[PET-OMat-S (machine-learned potential)] cubic Ti3Pt (Pm-3n, cubic): formation energy from the elements = -0.66 eV/atom